Computed values

BaPdSb2 (P4/nmm, #129) by r2SCAN+rVV10 → net magnetic moment μ 0.00 μB/atom
TiGeO4 (Cmmm, #65) by G0W0 from r2SCAN → calculated G0W0 band gap 3.19 eV